Simulation summary

Hafnium-site cobalt in monoclinic HfO<sub>2</sub> (#14) (charge +1, spin 1, about C1 symmetry, nucleus: Co with 6 O at 1.83 to 2.06 Å, part of the defect and with the most spin) was studied in PBEsol on HSE06 geometries (remark: not checked against measurements; a lower, rearranged state exists; the ground state is unsure; another electronic state than HSE06's), where its quadrupole coupling eQVzz/h of ⁵⁹Co equals -51.9 MHz.
CCCCC* → CCCC* + C* on Al-terminated θ-CuAl<sub>2</sub>(001) was studied in RPBE//rev-vdW-DF2 (remark: the surface itself rearranges), where its activation barrier from the adsorbed reactant equals 1.91 eV.
The reaction Si-O + H2O → Si-OH + H-O of one molecule with one Si-O bond in ZrSiO<sub>4</sub> glass (single site picked for low TS energy, d(Si–O) = 1.67 Å, attacked Si coordination 4 O, leaving O coordination 1 Si + 2 Zr, angles to the bond at that O = 98°, 105°) was studied in r2SCAN on r2SCAN+rVV10 geometries (remark: the same calculation in r2SCAN+rVV10 missed its lab check on reaction energies; a learned potential made the glass; the search is unsure in glasses with a metal), where its reaction energy (from the free gas and the empty glass, negative if favourable) equals -0.38 eV.
Within ωB97X-D3(BJ), gaseous ZrF2Cl⁺ (singlet, cation of: chlorodifluorozirconium) is found to have a Zr-F distance (center to ligand) of 1.841 Å, a Zr-Cl distance of 2.254 Å, a Cl-Zr-F angle of 111 degrees and a F-Zr-F angle of 111 degrees.
Co on Si's site in diamond cubic Si (Fd-3m) (charge -1, spin 1, about Cs symmetry, nucleus: Si with 4 Si at 2.34 to 2.36 Å, 3.9 Å from the atom with the most spin) was studied in r2SCAN on HSE06 geometries, where its net spin on the atom (in its Voronoi cell) equals 0.023 electrons.
The reaction HfCl4 → HfCl3* + Cl* (dissociative adsorption) on unpassivated GaAs(110) surface (surface cell area 1.35 nm²) was studied in r2SCAN+rVV10, where its length of the new Hf-As bond in the product equals 2.59 Å and its length of the new Cl-Ga bond in the product equals 2.19 Å.
An In atom (with a share of the trapped electrons; neighbours O at 2.14, 2.21, 2.25 and 2.40 Å; nearest metal Ga at 2.89 Å; 1.68 Å from the defect) at an O vacancy (charge 0; the missing O was bonded to 2 In and 1 Ga; nearest metals Ga at 1.6 Å, In at 1.7 Å, In at 2.2 Å, Zn at 3.8 Å and In at 3.9 Å) in amorphous multicomponent oxide with In, Ga and Zn cations in a mole ratio of 2:1:1 was studied in r2SCAN ΔSCF (remark: not checked against measurements; a learned potential made the glass), where its core-level In 3d binding-energy shift (relative to its element's mean in the defect-free film) equals 0.06 eV.
Within r2SCAN-D4//ωB97X-D3(BJ), the unimolecular gas-phase decomposition of RuCl(CO) to RuCl + CO (remark: not checked against measurements; a ground state's spin is unsure) is found to have a bond dissociation energy at 0 K of 2.27 eV.